{"compound": "hexacelsian (barium aluminosilicate)", "space_group": "P-3, #147", "method": "AM05", "calculated VBM–CBM gap [eV]": 5.07}
{"compound": "RuO4", "space_group": "I-42m", "system": "at 3 GPa", "method": "HSE06+D3", "calculated VBM–CBM gap [eV]": 3.47}
{"compound": "RbCuSe", "space_group": "P-6m2, #187", "system": "on the lattice of KCuSe", "method": "HSE06", "calculated VBM–CBM gap [eV]": 1.47}
{"compound": "RbLiZnS2", "space_group": "C2/c", "method": "HSE06", "calculated VBM–CBM gap [eV]": 3.83}